Within WC, InGa₅As₂PSb₃ in Cm, monoclinic is found to have a mixing enthalpy with respect to Cm InGa₅As₃Sb₃ and Cm InGa₅P₃Sb₃ of 3.069 meV/atom.